Simulation summary

1. Ru(0001) slab with H adatoms in threefold fcc sites at full monolayer coverage, surface Ru atom (bonded to 3 H and 9 Ru, and to N of the adsorbate; 0.3 Å above the adsorbate-free surface's top heavy atom) beside intact adsorbed NO, coverage = 0.99/nm2: PBEsol ΔSCF on r2SCAN+rVV10 geometries (remark: a bond of the surface opens) Ru 3d5/2 binding energy (referenced to the Fermi level, calibrated to one measured line) 280.01 eV, Ru 3d5/2 core-level shift with respect to the substrate line 0.02 eV